Simulation summary

- β-Ta2N(0001)/rhombohedral MoS2(0001) junction: r2SCAN+rVV10 (remark: this method failed a lab check: work of separation) work per unit area to separate the interface into two free surfaces 3.11 J m⁻²
- RhTe/β-Ga2O3(001) Schottky contact: r2SCAN with HSE06 band edges (remark: this method failed its lab check) n-type SBH 0.94 eV, p-type SBH 3.25 eV
- cubic GaP(110) on a tetragonal AlGaAs2(112) [zincblende (110)] substrate, lattice match 2: r2SCAN+rVV10 with dielectric-dependent hybrid r2SCAN band edges (remark: not checked against measurements) barrier height for holes going from GaP to AlGaAs2 -0.26 eV, barrier height for electrons going from AlGaAs2 to GaP 0.18 eV
- Y(0001) on δ-MoN-type MoN(10−10): r2SCAN+rVV10 (remark: this method failed its lab check) reversible work per unit area to separate the interface into two free surfaces 3.33 J m⁻², metal–substrate work of adhesion Wa (not exceeding 2σ_metal) 2.42 J m⁻², Young contact angle θY 0 deg
- 1L-SnSe2/1L-GeH: HSE06 with r2SCAN's spin-orbit shift (remark: unreliable, as it has next to no gap) calculated energy gap of GeH 1.952 eV, calculated energy gap of SnSe2 1.452 eV
- tetragonal AlInP2(100) [zincblende (110)] on an orthorhombic BaTiO3(010) substrate: r2SCAN+rVV10 with HSE06 band edges barrier height for holes going from AlInP2 to BaTiO3 3.35 eV, barrier height for electrons going from BaTiO3 to AlInP2 2.03 eV
- Pa-3 CuS2(110) on I41/amd ScVO4(101): r2SCAN+rVV10 minimum atom–atom distance between film and substrate 2.10 Å, dipole-induced potential shift at the interface 0.74 eV
- rhombohedral SrSn2As2(0001)/L12 ScRh3(111) junction: r2SCAN+rVV10 work per unit area to separate the interface into two free surfaces 1.94 J m⁻², minimum atom–atom distance between film and substrate 2.58 Å, V_CPD -0.61 eV